{"formula": "GaGe2Sb", "sg": "I-42d", "xc": "SG4", "volume [Å³/atom]": 25.7}
{"formula": "Ag5Cu2", "sg": "C2/m", "case": "(100) surface, 4.7 Å film", "xc": "LDA", "work function [eV]": 4.61}
{"formula": "In2Al2BAs5", "sg": "R3m", "case": "(11-20) surface, 8.0 Å film", "xc": "r2SCAN+D3(BJ)-ATM", "remark": "doubtful: it includes the strain energy of another functional's geometry", "surface energy [J/m2]": 0.56}
{"formula": "Y₃PO₃", "sg": "P1̄", "case": "neutral V_O defect (site 3 of 3), 28 atoms per supercell, pure elements as reference", "xc": "PBEsol", "defect formation energy [eV]": 6.58}
{"formula": "Sc₄ZrRu₅", "sg": "P4/mmm", "case": "(101)-oriented surface, slab thickness = 12.5 Å", "xc": "HSE06", "density of states within about 0.2 eV of the Fermi level [states/eV per atom]": 0.536}
{"formula": "MgZnMo₂N₄", "sg": "P3̄m1", "case": "O_N defect (next to 3 Mg and 3 Mo), 1/16 substitution", "xc": "PBEsol", "substitution energy [eV]": -1.00}
{"formula": "Ni₃InSnSe₂", "sg": "R3̄m", "case": "neutral V_Sn defect, 28 atoms per supercell, pure elements as reference", "xc": "AM05", "remark": "doubtful: it includes the strain energy of another functional's geometry", "defect formation energy [eV]": 1.61}
{"formula": "Zr₄PtCu", "sg": "I422", "case": "(100)-oriented surface, slab thickness = 10.0 Å", "xc": "r2SCAN+SOC", "remark": "doubtful: it includes the strain energy of another functional's geometry", "surface energy [J/m2]": 1.93}